Compound  Symmetry  Functional  Compression modulus [GPa]
LiSbS$_2$  R$\bar{3}$  r2SCAN+D4  26
ThMo6Se3S5  R3  r2SCAN+rVV10  104
HfSb  Cmcm  r²SCAN  105
TaZr$_6$ScC$_8$  Fm$\bar{3}$m  r²SCAN  233